DFT results

| formula | symmetry | functional | enthalpy of mixing ΔH_mix from the Cmcm end members Mn3SnN and Mn3SnC [meV atom⁻¹] | VRH Poisson's ratio | longitudinal wave velocity of the polycrystalline aggregate [km s⁻¹] | transverse elastic wave velocity in the polycrystal [km s⁻¹] | Debye temperature Θ_D from the average sound velocity [K] |
|---|---|---|---|---|---|---|---|
| Mn6Sn2CN | C2/m, no. 12 | DFT-PBEsol | 0.945 | 0.345 | 5.380 | 2.618 | 380.8 |